Computed values

[r2SCAN+rVV10, quasi-harmonic to first order] orthorhombic LiBa2AlGe2 in Ibam, No. 72: r²SCAN orientation-averaged coefficient of linear thermal expansion at 300 K = 16.5 ppm/K, average linear thermal expansion coefficient from 300 to 1000 K calculated with r2SCAN = 17.2 ppm/K, average Grüneisen parameter at 300 K (r2SCAN) = 1.17, isochoric temperature derivative of pressure at 300 K from r2SCAN = 1.70 MPa/K
[DFT-r2SCAN] tetragonal Ti2NbSb in P4/mmm, No. 123, (001) face: surface energy γ = 1.28 J m-2
[DFT-r2SCAN] cubic La2InTe in Fm-3m, No. 225: net magnetic moment μ = 0.15 μB per atom
[DFT-HSE06] monoclinic CuSn2Sb3 in Cc, No. 9: calculated band gap Eg = 0.00 eV
[DFT-r2SCAN] tetragonal Mg14CdZnO16 in P4/mmm, No. 123: BTE-calculated LTC along the a axis at 300 K using r2SCAN = 15.61 W/m-K, lattice thermal cond. κ_latt ∥ b (T = 300 K, r2SCAN, Boltzmann eq.) = 15.61 W/m-K, c-axis lattice thermal conductivity at 300 K from the Boltzmann transport equation with r2SCAN = 16.05 W/m-K, r2SCAN BTE mean free path Λ50 at 50% thermal conductivity accumulation at 300 K = 163.2 nm, average lattice thermal conductivity κL at 300 K without isotope scattering (Boltzmann transport equation, r2SCAN) = 16.25 W/m-K, four-phonon (4ph) share of scattering among the phonons responsible for heat transport at 300 K from the Peierls–Boltzmann equation in r2SCAN = 4.3 %
[DFT-r2SCAN] monoclinic Cu2MgSiTeS3 in Cm, No. 8: ΔEf = -0.69 eV atom⁻¹
[DFT-HSE06] zinc-blende indium phosphide: calculated minimum vertical gap between the valence and conduction bands = 1.36 eV, calculated density = 4.70 g/cm^3, formation energy with respect to competing phases = -260 meV atom⁻¹; vs expt.: band gap = 1.35 eV (cubic (-43m)), density = 4.79 g/cm³ (theoretical density)
[DFT-r2SCAN] Nb3Si in I-4, (110) surface: surface energy γ = 2.29 J m-2